At the GGA-PBEsol level, the (11-20) hexagonal Au1 C2 Sb1 Ti4 surface in P-6m2, #187 (4.7 Å film) shows a work function of 3.94 eV.
At the HSE level, the (001) orthorhombic Ag2 Ir1 Zn8 surface in Immm, #71 (11.4 Å film) shows a work function of 3.99 eV.
At the HSE06+D3(BJ) level, a 2D slab of tetragonal Nb2 Se1 in P4/nmm, #129 (3 layers) shows a work function of 3.94 eV.
According to HSE, the (10-10) surface of TaCo in P63/mmc (4.3 Å film) has a work function of 4.34 eV.
At the r²SCAN level, the (100) surface of AuSn4Sb2 in C2/m (11.9 Å film) shows a work function of 4.11 eV.
At the HSE level, the (100) surface of YGeS in P4/nmm (11.2 Å film) shows a work function of 4.27 eV.
At the GGA-PBEsol level, the (010) orthorhombic Cu5 Pd1 Zn6 surface in Cmmm, #65 (11.4 Å film) shows a work function of 4.60 eV.
At the r²SCAN+SOC level, the (101) C11b Ti<sub>2</sub>Pd surface (8.8 Å film) shows a work function of 3.25 eV.
At the r²SCAN level, the (101) surface of Nb5Al3 in I4/mcm (11.3 Å film) shows a work function of 4.09 eV.
According to GGA-PBEsol, the (110) tetragonal Al1 Co4 Ti5 surface in P4/mmm, #123 (8.1 Å film) has a work function of 4.18 eV.
At the HSE level, the (100) tetragonal Si2 Ta2 Ti1 surface in P4/mbm, #127 (9.9 Å film) shows a work function of 4.23 eV.
According to r²SCAN, the (110) tetragonal Mo3 Ta2 Ti1 surface in P4/mmm, #123 (6.7 Å film) has a work function of 4.73 eV.
According to HSE, a (001) film of Nb2W (about 10 Å thick, with Si for the outermost Nb) has a work function of 4.73 eV.
According to WC, the (100) tetragonal Ca1 Co1 Ru1 Si2 surface in I-4m2, #119 (10.0 Å film) has a work function of 3.89 eV.
According to TASK, the (100) surface of BaAuBiSe3 in P21/m (8.4 Å film) has a work function of 4.14 eV.
According to GGA-PBEsol, the (100) surface of La2Sc2BiSb in I4mm (4.5 Å film) has a work function of 3.16 eV.